HSE run on CrAl (Imma), (110) surface, 3.7 Å film finished: E_vac − EF = 4.0 eV